Experimentally, NTa (hexagonal) has a formation enthalpy of -251 kJ/mol (298 K).
Task: estimate the PBEsol result for ε-NTa (P$\bar{6}$2m).
Answer: ΔH$_{f}$ -1.37 eV/atom

Q: What does rSCAN give for AuCuSi$_{4}$Sn$_{4}$ (C2) (remark: doubtful: it includes the strain energy of another functional's geometry)?
A: The ΔH$_{f}$ is 0.25 eV/atom.

Q: What does PBE give for C$_{2}$N$_{2}$Nb$_{3}$V (P3m1) (remark: doubtful: it includes the strain energy of another functional's geometry)?
A: The ΔH$_{f}$ is -0.66 eV/atom.

Experimentally, FeI2 (P-3m1) has a formation enthalpy of -27 kcal/mol, or -0.39 eV/atom (298 K).
Q: What does LDA give for FeI$_{2}$ (P$\bar{3}$m1) (remark: doubtful: it includes the strain energy of another functional's geometry)?
A: The ΔH$_{f}$ is -0.32 eV/atom.